Calculated properties

SrZn<sub>2</sub>As<sub>2</sub> (P-3m1)
functional: r2SCAN+rVV10
heat of formation: -0.8 eV/atom

CrB-type NbB
functional: DFT (r2SCAN)
heat of formation: -0.9 eV/atom

YTiSbO<sub>6</sub> (P312)
functional: r2SCAN+rVV10
heat of formation: -2.9 eV/atom

CaDyScO4 (Pnma)
functional: DFT (r2SCAN)
heat of formation: -3.7 eV/atom

YPd4AgHg (Cmmm)
functional: DFT (r2SCAN)
heat of formation: -0.5 eV/atom

BiScSe<sub>3</sub> (Pnma)
functional: r2SCAN+rVV10
heat of formation: -1.2 eV/atom

CsTa25Te6Se4 (P4)
functional: r2SCAN+rVV10
heat of formation: -0.3 eV/atom

Zn<sub>4</sub>GaAl<sub>5</sub>S<sub>12</sub> (P1)
functional: DFT (r2SCAN)
heat of formation: -1.1 eV/atom

Lu<sub>2</sub>BiInS<sub>6</sub> (C2/m)
functional: r2SCAN+rVV10
heat of formation: -1.4 eV/atom

KNa<sub>2</sub>AuO<sub>2</sub> (Pnnm)
functional: DFT (r2SCAN)
heat of formation: -1.2 eV/atom

Th<sub>2</sub>CN (R-3m)
functional: r2SCAN+rVV10
heat of formation: -1.1 eV/atom

NbOsSb (P-62m)
functional: DFT (r2SCAN)
heat of formation: 0.1 eV/atom

Sc6Mg6ReAu11Sn12 (Pm)
functional: DFT (PBEsol)
heat of formation: -0.5 eV/atom

SrCa<sub>2</sub>GeI<sub>2</sub> (F222)
functional: r2SCAN+rVV10
heat of formation: -1.3 eV/atom

LiHg<sub>2</sub>AlO<sub>4</sub> (P2/c)
functional: DFT (r2SCAN)
heat of formation: -1.6 eV/atom

Ni<sub>5</sub>Pt<sub>6</sub> (R-3m)
functional: DFT (r2SCAN)
heat of formation: -0.1 eV/atom

CsNi<sub>3</sub>Ge<sub>2</sub>Si<sub>2</sub> (R-3m)
functional: DFT (PBEsol)
heat of formation: -0.3 eV/atom

hexagonal Laves phase Mn<sub>2</sub>Co<sub>3</sub>Ge
functional: DFT (r2SCAN)
heat of formation: -0.2 eV/atom

alpha-NaFeO<sub>2</sub> (R-3m)
functional: r2SCAN+U
heat of formation: -1.8 eV/atom
experiment: formation enthalpy -698 kJ/mol (trigonal, 298 K)

Zr<sub>2</sub>AlSi (Amm2)
functional: DFT (r2SCAN)
heat of formation: -0.8 eV/atom

CsKAgNbS<sub>4</sub> (C2/c)
functional: r2SCAN+rVV10
heat of formation: -1.2 eV/atom

Be<sub>11</sub>NiSe<sub>12</sub> (Fdd2)
functional: HSEsol
heat of formation: -0.5 eV/atom

LaCeN<sub>3</sub> (Cmcm)
functional: DFT (r2SCAN)
heat of formation: -1.4 eV/atom

La<sub>2</sub>RuOs<sub>3</sub> (R-3m)
functional: DFT (r2SCAN)
heat of formation: -0.1 eV/atom